First-principles data

At the r²SCAN+rVV10 level, ordered K$_{0.5}$Na$_{0.5}$InBr$_{3}$ [No. 146] shows an electron mass (in the ab plane) of 0.72 m_e and an electron mass (along c) of 0.86 m_e. At the DFT-r2SCAN level, the 119Sn Mössbauer spectrum of SrCuAuSn2 [I-4m2] shows an isomer shift against CaSnO3 or SnO2 (Sn) of 1.88 mm/s, a quadrupole splitting (Sn) of -0.74 mm/s, a field gradient Vzz (Sn) of 8.64 ×10²¹ V/m² and a field gradient's asymmetry (Sn) of 0.42. At the DFT-r2SCAN level, Ba2Pt4In3Bi [P-4m2] shows a reflectance (450 nm) of 43 %, a reflectance (550 nm) of 58 %, a reflectance (633 nm) of 68 % and a reflectance (650 nm) of 69 %. At the DFT-r2SCAN level, RhSeZr$_{3}$ [No. 63] shows a unscreened plasma energy of free electrons of 2.92 eV, a least unscreened plasma energy over polarisations of 2.14 eV, a lowest plasmon of 16.54 eV, a plasmonic quality −ε1/ε2 at 633 nm of 0.05, a sunlight absorbed by an opaque piece of 45 % and a daylight through a 10 nm film of 28 %. At the DFT-r2SCAN level, Au$_{8}$Bi$_{3}$Ca [No. 160] shows a states at the Fermi level of 0.25 per eV per atom. At the DFT-r2SCAN level, CrAu6Zn2 [P-1] shows a mean Bader basin volume (Cr) of 11.4 Å³, a mean Bader basin volume (Au) of 19.0 Å³ and a mean Bader basin volume (Zn) of 11.7 Å³. At the DFT-r2SCAN level, IrPdSi$_{2}$Y [No. 119] shows a permittivity at 633 nm (ε1) of -4.3 and a permittivity at 633 nm (ε2) of 16. According to DFT-r2SCAN, Hf$_{6}$NbSn$_{2}$ [No. 189] has a unscreened plasma energy of free electrons of 2.35 eV, a least unscreened plasma energy over polarisations of 1.80 eV, a lowest plasmon of 16.95 eV, a sunlight absorbed by an opaque piece of 42 %, a daylight through a 10 nm film of 21 % and a width of hyperbolic range of 0.00 eV. At the r²SCAN+rVV10 level, BrCl$_{4}$Os [No. 2] shows a volume of 25 Å³ per atom. According to r²SCAN+rVV10, NiTe [No. 129] has a formation energy of -0.2 eV per atom. In experiments on NiTe (hexagonal, P63/mmc), the formation enthalpy is -35.6 kJ/mol (298 K). According to DFT-r2SCAN, Au$_{2}$In$_{2}$Sr [No. 129] has a mean Bader basin volume (Sr) of 20.6 Å³, a mean Bader basin volume (Au) of 29.6 Å³ and a mean Bader basin volume (In) of 22.7 Å³. According to DFT-r2SCAN, CaPd2Al4 [P42/mnm] has an interband ε2 (0.5 eV) of 102, an interband ε2 (0.75 eV) of 72, an interband ε2 (1 eV) of 45, an interband ε2 (1.25 eV) of 33, an interband ε2 (1.5 eV) of 27 and an interband ε2 (2 eV) of 19. At the DFT-r2SCAN level, GaRh$_{2}$Zn$_{5}$ [No. 55] shows a nearest neighbours (Rh–Ga) of 2.51 Å and a nearest neighbours (Zn–Zn) of 2.61 Å. At the r²SCAN+rVV10 level, BaCa$_{3}$Pt [No. 107] shows an interband ε2 (0.5 eV) of 50, an interband ε2 (0.75 eV) of 50, an interband ε2 (1 eV) of 37, an interband ε2 (1.25 eV) of 27, an interband ε2 (1.5 eV) of 15 and an interband ε2 (2 eV) of 7.3. According to DFT-HSE06, Na2PbO2 [Pbcn] has a computed least direct gap of 3.39 eV, a computed band gap with spin-orbit coupling of 3.34 eV and a computed least direct gap with spin-orbit coupling of 3.39 eV. At the DFT-r2SCAN level, MnNi$_{5}$ [No. 65] shows a width of hyperbolic range of 0.00 eV and a mean interband ε2 from 800 to 2500 nm of 39. According to r²SCAN shifted to the HSE06 gap, La2Cu2O2TeS [P4mm] has a refractive index at 589 nm (across c) of 2.89 and a refractive index at 589 nm (along c) of 2.75. According to DFT-r2SCAN, MoO$_{33}$Ta$_{12}$ [No. 5] has a distance to the next valence band of 0.23 eV. At the DFT-r2SCAN level, FeNb$_{2}$Si$_{3}$ [No. 194] shows a mean Bader basin volume (Nb) of 13.7 Å³, a mean Bader basin volume (Fe) of 12.1 Å³ and a mean Bader basin volume (Si) of 13.1 Å³. According to DFT-r2SCAN, MgYZn [No. 189] has a field gradient Vzz (Y) of 4.56 ×10²¹ V/m², a field gradient's asymmetry (Y) of 0.55, a field gradient Vzz (Mg) of 0.44 ×10²¹ V/m², a field gradient's asymmetry (Mg) of 0.71, a quadrupole coupling size (Mg) of 2.13 MHz and a highest NQR line (Mg) of 0.590 MHz. According to DFT-r2SCAN, In2CrS4 [Imma] has a band centre from the Fermi level (filled shells, S 3p) of -4.11 eV. According to DFT-r2SCAN, Ca3TaNb3N8 [R-3m] has an elastic constant (C11) of 419 GPa, an elastic constant (C12) of 95.8 GPa, an elastic constant (C13) of 79.0 GPa, an elastic constant (C33) of 329 GPa, an elastic constant (C44) of 109 GPa and an elastic constant (C14) of -15.5 GPa. According to r²SCAN+rVV10, HgO$_{8}$PuS$_{2}$ [No. 12] has a mean Bader basin volume (Hg) of 32.4 Å³, a mean Bader basin volume (Pu) of 16.9 Å³, a mean Bader basin volume (S) of 3.6 Å³ and a mean Bader basin volume (O) of 16.8 Å³. According to r²SCAN+U, Cr$_{2}$O$_{9}$P$_{2}$Zn [No. 62] has a bulk over shear modulus of 1.94, a longitudinal sound speed of 6.37 km/s, a transverse sound speed of 3.52 km/s, a mean sound speed of 3.92 km/s, a Debye temperature of 524 K and a minimum lattice thermal conductivity of 1.5 W/(m K).